hydrogen-covered silicon (001)-2×1 surface with its in-plane lattice parameter changed by +3.0%, reaction BH3(g) + H* → BH2* + H2(g) (exchange with a surface group; the two bonds swap partners) at a surface Si atom, surface cell area 2.51 nm² by ωB97M-V//r2SCAN+rVV10 with a CCSD(T) cluster correction (remark: not checked against measurements) => adsorption energy before reaction (negative if bound) -0.62 eV, energy of the separated products relative to the separated reactants 0.05 eV, pre-desorption reaction energy, from separated reactants to adsorbed products -0.01 eV, desorption energy E_des (gaseous product) 0.06 eV